Computed values

1. Fe5B3 [I4/mcm, tetragonal]: DFT (r2SCAN) (remark: another defect is cheaper) energy cost of the most favourable interchange of two atoms of different species 3.70 eV
2. sulvanite-type copper tantalum sulfide: DFT (r2SCAN) energy cost of the most favourable interchange of two atoms of different species 3.41 eV
3. AgIn3Sb2Te2 [P-4m2], elements: metals: r2SCAN+rVV10 energy cost of the most favourable interchange of two atoms of different species 0.48 eV
4. Fe14GaSi [P4/mmm]: DFT (r2SCAN) energy cost of the most favourable interchange of two atoms of different species -0.03 eV
5. Fe4CoAl2 [R3m], elements: metals: DFT (r2SCAN) energy cost of the most favourable interchange of two atoms of different species -0.23 eV
6. Mn5Ge [Cmmm]: DFT (r2SCAN) energy cost of the most favourable interchange of two atoms of different species 0.80 eV
7. Fe3Si2 [R-3m]: DFT (r2SCAN) energy cost of the most favourable interchange of two atoms of different species 1.96 eV
8. stannite Cu2ZnSiTe4: r2SCAN+rVV10 energy cost of the most favourable interchange of two atoms of different species 0.16 eV
9. Fe5Ga3Si2 [Cmcm, orthorhombic]: DFT (r2SCAN) energy cost of the most favourable interchange of two atoms of different species 0.26 eV
10. defect chalcopyrite manganese gallium selenide: DFT (r2SCAN) energy cost of the most favourable interchange of two atoms of different species 0.36 eV
11. ZrMn6Ge6 [P6/mmm, hexagonal]: DFT (r2SCAN) energy cost of the most favourable interchange of two atoms of different species 2.48 eV
12. Ag2CdSnSeS3 [Cm, monoclinic]: r2SCAN+rVV10 energy cost of the most favourable interchange of two atoms of different species 0.18 eV
13. Bi6TeO12 [R-3, rhombohedral], elements: metals: r2SCANh energy cost of the most favourable interchange of two atoms of different species 1.72 eV
14. Co2Si [Pnma]: DFT (r2SCAN) energy cost of the most favourable interchange of two atoms of different species 1.34 eV
15. MgGa2SnN4 [I-42m, tetragonal], elements: metals: r2SCANh energy cost of the most favourable interchange of two atoms of different species 0.18 eV
16. Ca2CdBi2 [Cmc21, orthorhombic], elements: metals: r2SCAN+rVV10 energy cost of the most favourable interchange of two atoms of different species 1.40 eV
17. Ca2AuN [Cmcm, orthorhombic]: DFT (r2SCAN) (remark: another defect is cheaper) energy cost of the most favourable interchange of two atoms of different species 2.79 eV
18. AgZnGaTe3 [Cm, monoclinic]: r2SCAN+rVV10 energy cost of the most favourable interchange of two atoms of different species 0.17 eV
19. HfCoAl2 [Cmcm, orthorhombic]: DFT (r2SCAN) energy cost of the most favourable interchange of two atoms of different species 1.60 eV
20. Mn4RuSi3 [P-31m, trigonal]: DFT (r2SCAN) energy cost of the most favourable interchange of two atoms of different species -0.03 eV
21. CaMg2Bi2 [P-3m1, trigonal], elements: metals: hybrid DFT (HSE06) energy cost of the most favourable interchange of two atoms of different species 1.31 eV
22. Cu3In2GaSe6 [C2]: DFT (r2SCAN) energy cost of the most favourable interchange of two atoms of different species -0.02 eV
23. ThCo2Ge2 [I4/mmm, tetragonal]: DFT (r2SCAN) energy cost of the most favourable interchange of two atoms of different species 2.06 eV
24. Pd4GeAs [Pnma, orthorhombic]: DFT (r2SCAN) energy cost of the most favourable interchange of two atoms of different species 0.18 eV
25. ordered chalcopyrite zinc tin phosphide: DFT (r2SCAN) energy cost of the most favourable interchange of two atoms of different species 0.81 eV
26. Fe14CoAl [R3m, rhombohedral], elements: metals: DFT (r2SCAN) energy cost of the most favourable interchange of two atoms of different species -0.29 eV
27. Mn2Pt5Al [Cmmm, orthorhombic], elements: metals: DFT (r2SCAN) energy cost of the most favourable interchange of two atoms of different species 0.21 eV
28. Co2TaGa [Fm-3m, cubic]: DFT (r2SCAN) energy cost of the most favourable interchange of two atoms of different species 2.09 eV
29. Fe3Pt4Ga [P4/mmm, tetragonal], elements: metals: DFT (r2SCAN) energy cost of the most favourable interchange of two atoms of different species -0.35 eV
30. chalcopyrite lithium aluminum telluride: r2SCAN+rVV10 (remark: another defect is cheaper) energy cost of the most favourable interchange of two atoms of different species 1.33 eV
31. zirconium pentatelluride [Cmcm, orthorhombic], elements: metals: DFT (r2SCAN) energy cost of the most favourable interchange of two atoms of different species 2.55 eV
32. Cu3NbTe4 [I-42m, tetragonal]: r2SCAN+rVV10 (remark: another defect is cheaper) energy cost of the most favourable interchange of two atoms of different species 1.57 eV